Task: estimate the PET-MAD-S 1.6 (machine-learned potential) result for Cl substituting for Se (site 4 of 7) in Hf4Se7Te in P3m1 (1 in 21) (remark: doubtful: it includes the strain energy of another functional's geometry).
Answer: substitutional energy -0.56 eV

Task: estimate the HSE06 result for yttrium at the tantalum position ($\mathrm{Y_{Ta}}$) in A15 AuTa$_{3}$ (1 in 24).
Answer: substitutional energy 0.52 eV

Q: What does r²SCAN+rVV10 give for palladium at the ruthenium position ($\mathrm{Pd_{Ru}}$) in Ge$_{2}$RuV$_{5}$ in P$\bar{4}$m2, #115 (1 in 4)?
A: The substitutional energy is 1.06 eV.

Task: estimate the HSE06 result for Hg substituting for In in Y2IrIn in P4/mmm (1 in 8) (remark: doubtful: it includes the strain energy of another functional's geometry).
Answer: substitutional energy 0.05 eV

Task: estimate the r²SCAN+D3(BJ)-ATM result for carbon at the nitrogen position ($\mathrm{C_{N}}$) (site 5 of 5) in Ga$_{2}$In$_{3}$N$_{8}$Sc$_{3}$ in C2/m, #12 (1 in 24).
Answer: substitutional energy 3.55 eV

Q: What does PBEsol give for silicon at the carbon position ($\mathrm{Si_{C}}$) in BaCINO in Pnma, #62 (1 in 8)?
A: The substitutional energy is 0.54 eV.

Task: estimate the HSE06 result for antimony at the silicon position ($\mathrm{Sb_{Si}}$) (site 4 of 7) in C$_{3}$Si$_{7}$ in Cm, #8 (1 in 21).
Answer: substitutional energy 1.64 eV

Task: estimate the r2SCAN result for nickel at the palladium position ($\mathrm{Ni_{Pd}}$) in B2 MnPd in Pm$\bar{3}$m, #221 (1 in 16).
Answer: substitutional energy 0.88 eV

Task: estimate the OFR2 result for nitrogen at the oxygen position ($\mathrm{N_{O}}$) (site 1 of 3) in Bi$_{2}$CaO$_{8}$Ru in P2/m, #10 (1 in 16) (remark: doubtful: it includes the strain energy of another functional's geometry).
Answer: substitutional energy 4.04 eV

Q: What does PBEsol give for rhenium at the manganese position ($\mathrm{Re_{Mn}}$) (next to 6 Al and 6 Mn) in gamma2-Al$_{8}$Mn$_{5}$ (1 in 10) (remark: doubtful)?
A: The substitutional energy is 0.20 eV.

Task: estimate the BEEF-vdW result for titanium at the vanadium position ($\mathrm{Ti_{V}}$) in Mg$_{3}$O$_{8}$V$_{2}$ in Cmce, #64 (1 in 4) (remark: doubtful: it includes the strain energy of another functional's geometry).
Answer: substitutional energy 0.69 eV

Q: What does r²SCAN+SOC give for Y substituting for In in PdIn in Pm-3m (1 in 16) (remark: doubtful: it includes the strain energy of another functional's geometry)?
A: The substitutional energy is -1.10 eV.